DFT results

[DFT (r2SCAN)] Y3ScO6 in Cmc2_1, neutral Y on the Sc site, cell size N_atoms = 40: average outward relaxation of the first-neighbor shell around the defect = 0.109 Å, maximum host-atom displacement = 0.161 Å
[DFT (r2SCAN)] YSc6InN8 in P4/mmm, neutral In on the Sc site (site 2 of 3), cell size N_atoms = 32: average outward relaxation of the first-neighbor shell around the defect = 0.046 Å, maximum host-atom displacement = 0.056 Å
[DFT (r2SCAN)] Sr3YZn4 in P4/mmm, neutral vacant Zn site (5-fold site), cell size N_atoms = 32: average outward relaxation of the first-neighbor shell around the defect = -0.016 Å, maximum host-atom displacement = 0.096 Å
[DFT (r2SCAN)] Y3PdZn2 in P4/mmm, neutral vacant Zn site, cell size N_atoms = 24: average outward relaxation of the first-neighbor shell around the defect = -0.016 Å, maximum host-atom displacement = 0.174 Å